* Pd1 Sc1 Sn1 (#216), with the lattice vectors of ThPdSn: MACE-MPA-0 (machine-learned potential) lowest ω_opt(Γ) (< 0 if imaginary) 102.2 1/cm
* Bi1 Ge2 O6 Ta1 (#38): MACE-MPA-0 (machine-learned potential) E_form -1.8 eV/atom
* Cs1 Lu1 O8 S2 (#12): PBE+D3 calculated Eg^dir 5.657 eV
* Cd2 S1 Se1 Te2 Zn2 (#25): DFT (PBE) (remark: doubtful) hole conductivity effective mass (directional harmonic mean) 0.150 m0
* Al2 In1 N4 Sc1 (#123): PET-OMat-S (machine-learned potential) (remark: without LO-TO splitting) highest Γ-point phonon frequency 728 1/cm
* TiSiO4 (Cmmm), +1.5% biaxial strain in the (001) plane: DFT (LDA) (remark: without LO-TO splitting) highest Γ-point phonon frequency 838 1/cm
* MnP-type nickel monosilicide: DFT (PBE) DOS near EF (about ±0.2 eV) 0.262 states/eV per atom
* Hf3VAlSi3 (Pm): DFT (PBEsol) cell volume per atom 16 Å³ per atom
* Bi1 O4 W1 (#88): WC DOS near EF (about ±0.4 eV) 0.453 states/eV per atom
* Mo2 Se3 Te1 (#164): PBE+D3(BJ) mass density 7.445 g cm⁻³, average nearest-neighbor distance 2.560 angstrom, unit cell dimension a 3.327 angstrom, lattice parameter c 25.89 angstrom
* Au1 Pd1 Ti2 (#25), +1.5% axial strain along [001] at fixed cross-section: PBE+SOC calculated band gap 0.0 eV
* Pd2 Pt1 Ru1 Si4 (#6): SevenNet-l3i5 (machine-learned potential) (remark: without LO-TO splitting) highest Γ-point phonon frequency 366 1/cm
* MgZn2O3 (P63mc): DFT (PBE) E_form -1.8 eV/atom
* GaBi (gallium bismide) (#166): DFT (PBE) cell volume per atom 28 Å³ per atom
* Cs1 Mo1 O6 V1 (#74): DFT (r2SCAN) max. atomic spin moment ms 0.000 μB
* Ag1 Ca2 Co1 (#123), (001)-plane biaxial strain: +2%: DFT (PBEsol) DOS near EF (about ±0.2 eV) 1.009 states/eV per atom, average Fermi velocity 2.593 10⁵ m/s, degree of spin polarisation around EF -63.26 %, max. atomic spin moment ms 1.017 μB, strain energy per atom 1.905 meV/atom, average in-plane stress (σxx + σyy)/2 (tensile > 0) 0.921 GPa
* NiIn3 (P63/mmc): DFT (PBEsol) cell volume per atom 23 Å³ per atom
* Ag (Fm-3m): DFT (LDA) bulk elastic modulus 139 GPa; vs experiment: bulk modulus = 100 GPa (fcc)
* Al3 Cd5 (#38), (001)-plane biaxial strain: -0.5%: DFT (PBEsol) cell volume per atom 20 Å³ per atom
* L12 Fe3Al (Pm-3m), no spin: DFT (PBEsol) cell volume per atom 11 Å³ per atom
* As1 Mn3 Ni3 P2 (#174), biaxially strained by +2.4% in the (0001) plane, cell otherwise fixed: DFT (PBEsol) magnetization M 0.8 μB per atom
* HfZrSe3Te (P3m1), -0.5% biaxial strain in the (0001) plane: rev-vdW-DF2 cell volume per atom 26 Å³ per atom
* H1 In1 O2 (#31), +3% axial strain along [001] at fixed cross-section: DFT (PBEsol) (remark: doubtful) hole conductivity effective mass (directional harmonic mean) 1.728 m0
* Lu2TaNbO8 (P2), -2.4% biaxial strain in the (010) plane: DFT (PBE) (remark: doubtful) hole conductivity effective mass (directional harmonic mean) 2.018 m0, strain energy per atom 14.71 meV/atom